formula	space group	system	functional	result
γ-HMnO2	P2_1/c	+2.25% shear strain between [100] and [010]	r2SCAN meta-GGA	mean nearest-neighbour distance 1.372 Å; shortest O–X distance (X in the first shell) 1.014 Å; maximum distance from O to its first-shell neighbors 1.580 Å
Mg3HgSe4	Pm	on the lattice of Cd3HgSe4	DFT (PBEsol)	mean nearest-neighbour distance 2.630 Å; average Mg-site bond length (4 nearest neighbors) 2.626 Å
BiSbSe2Te	-	sheet, +0.75% biaxial strain in its plane	DFT (PBEsol)	mean nearest-neighbour distance 2.892 Å; geometric thickness (center to center of the outermost atoms) 7.128 Å; shortest Sb–X distance (X in the first shell) 2.808 Å; maximum distance from Sb to its first-shell neighbors 3.135 Å
LiZnNbO4	P4122	+1% biaxial strain in the (100) plane, other dimensions held	DFT (PBEsol)	mean nearest-neighbour distance 1.939 Å; shortest Zn–X distance (X in the first shell) 1.967 Å; maximum distance from Zn to its first-shell neighbors 1.983 Å